First-principles data

Crystal, Space group, Functional, Result
CaPt₅B₂, "Immm, orthorhombic", DFT (r2SCAN), volume 14.6 Å³/atom
Ca₂Pd₄GaSb₃, "P-4m2, tetragonal", DFT (r2SCAN), "electrons per atom (filled shells, Pd 4d) 9.4; band centre from the Fermi level (filled shells, Pd 4d) -3.46 eV; electrons per atom (filled shells, Ga 4s) 1.4; band centre from the Fermi level (filled shells, Ga 4s) -6.32 eV; electrons per atom (filled shells, Ga 4p) 2.3; band centre from the Fermi level (filled shells, Ga 4p) -3.08 eV"
Ba₂O(OH)₂, "C2/m, monoclinic", hybrid DFT (HSE06), calculated least direct gap 4.64 eV; calculated band gap with spin-orbit coupling 4.36 eV
DyRu₃B₂, "P6/mmm, hexagonal", DFT (r2SCAN), "electrons per atom (filled shells, Dy 5d) 2.0; band centre from the Fermi level (filled shells, Dy 5d) -2.40 eV; electrons per atom (filled shells, Ru 4d) 7.2; band centre from the Fermi level (filled shells, Ru 4d) -2.64 eV; electrons per atom (filled shells, B 2p) 2.4; band centre from the Fermi level (filled shells, B 2p) -3.88 eV"